Calculated properties

the gas-phase ion-pair formation e⁻ + MeSO3H → CH2SO2OH⁺ (as loosely held pieces) + H⁻ + e⁻ (parent molecule: methanesulfonic acid) was studied in PBE0-D3(BJ)//ωB97X-D3(BJ) (remark: not checked against measurements; DFT may falsely share the charge between the ion's pieces), where its thermochemical threshold energy at 0 K equals 10.76 eV. Within ωB97X-D3(BJ), the reactant complex of the gas-phase oxidative addition Ru(chd)(CO)2 + H2O → RuH(chd)(OH)(CO)2 (singlet; chd: 1,3-cyclohexadiene) is found to have an entropy at 298 K and 1 bar relative to the separated reactants of -136.4 J/(mol K) and a total Hirshfeld charge on the first reactant's atoms of -0.16 e. the reaction Al(C2H5)2(Cp)* → Al(C2H5)2* + (Cp)* on Al-terminated Al3Ta(110) was studied in RPBE//rev-vdW-DF2, where its energy of the transition state relative to the gas-phase reactant equals 0.47 eV. Within HSE06 + Boltzmann transport with a constant mean free path, monoclinic Ca₅Au₂ [C2/c] (r2SCAN structure, axes b < c < a) (remark: the same calculation in r2SCAN missed its lab check; the mean Hall coefficient's sign depends on the scattering that is assumed) is found to have an ordinary weak-field Hall coefficient at 295 K (negative if electron-like) (averaged over directions) of -1.57 ×10⁻¹⁰ m³/C. the aqueous oxidation of the Si-H bond of Si(SiH3)(CH3)(OH)-H (a cluster model of silicon with carbon) by H2O2 (3 further explicit waters, etchant at 1 mol/L, multistep oxidation) was studied in ωB97M-V/SMD//B3LYP-D4 (remark: this method missed its lab check), where its gas-phase electronic part of the Gibbs energy barrier at 25 °C equals 15.4 kJ/mol, its continuum solvation part of the Gibbs energy barrier at 25 °C equals 51.7 kJ/mol, its zero-point part of the Gibbs energy barrier at 25 °C equals -1.0 kJ/mol, its thermal enthalpy part of the Gibbs energy barrier at 25 °C equals -3.8 kJ/mol and its entropic (-TΔS) part of the Gibbs energy barrier at 25 °C equals 58.9 kJ/mol. The reaction Ru(tmm)(CO)3 → Ru(tmm)(CO)2* + CO* (Ru(tmm)(CO)3 = tricarbonyl(trimethylenemethane)ruthenium) at a full inhibitor layer of acetylacetone (enol) (bound by Hacac → C5H7O2* + ½ H2; 3.3 per nm²), less one molecule per cell, on clean Mo(110) (1.54 nm² cell) was studied in rev-vdW-DF2//r2SCAN+rVV10 (remark: not checked against measurements), where its reaction energy (from the separated reactants to the adsorbed products) equals -0.94 eV. MoCl5 adsorbed on a full inhibitor layer of butanethiol (bound by BuSH → C4H9S* + H*; 5.1 per nm²), less one molecule per cell, on bare C54-phase TiSi₂(001) (1.57 nm² cell, gas at 10 Pa) was studied in transition-state theory on r2SCAN+rVV10 (remark: not checked against measurements; the slab has a lower form; with estimated vibrations), where its log10 of the equilibrium fractional coverage by the intact molecule, ignoring reactions (400 °C) equals 0.0. Within B2GP-PLYP-D3(BJ)//ωB97X-D3(BJ), the gas-phase dissociation Ge(OMe)3 → Ge(OMe)2 + OCH3 (remark: not checked against measurements) is found to have a bond dissociation energy at 0 K of 1.52 eV.